1. amorphous InGaZnO4, Zn atom (neighbours O at 1.97, 1.99, 2.01, 2.09 and 2.30 Å; nearest metal Ga at 2.95 Å; 2.18 Å from the defect) at interstitial H (charge +1; as a hydroxyl; nearest metals Zn at 2.2 Å, Zn at 2.4 Å, Zn at 2.7 Å, In at 2.7 Å and In at 2.9 Å): LAK ΔSCF on r2SCAN geometries (remark: not checked against measurements; a learned potential made the glass; without the cell's charged background, about 0.2 eV higher per unit of positive charge) EB(Zn 2p) − ⟨EB(Zn 2p, defect-free film)⟩ 0.13 eV